LiTiO(PO4) [Pnma], electrons by r2SCAN with spin–orbit coupling (remark: The electrons are so heavy that they may hop rather than move in bands, which the calculation assumes) → Seebeck coefficient S at T = 600 K and doping concentration 1e+18 cm⁻³ -848 uV/K, Seebeck coefficient S at T = 600 K and doping concentration 1e+19 cm⁻³ -650 uV/K, Seebeck coefficient S at T = 600 K and doping concentration 1e+20 cm⁻³ -452 uV/K, Seebeck coefficient S at T = 600 K and doping concentration 1e+21 cm⁻³ -253 uV/K
MoPt2-type WPt2 by r2SCAN → linear strain along a (%) per 1% increase in volume 0.36, percent change in lattice parameter b per 1% change in volume 0.30, per cent change in c-axis length for a unit-cell volume change of 1 per cent 0.35
Mn2CrTaO6 [R3] by r2SCAN+U and HSE06 → elastic stiffness constant C11 343 GPa, elastic stiffness constant C12 156 GPa, elastic stiffness constant C13 140 GPa, elastic stiffness constant C33 263 GPa, elastic stiffness constant C44 102 GPa, elastic stiffness constant C14 -13.0 GPa
YWN3 [Pm, no. 6], T/K = 300 by r2SCAN → upper cut-off frequency enclosing 50% of the integrated spectral thermal conductivity κ(ω) 71 cm⁻¹, upper cut-off frequency enclosing 90% of the integrated spectral thermal conductivity κ(ω) 172 cm⁻¹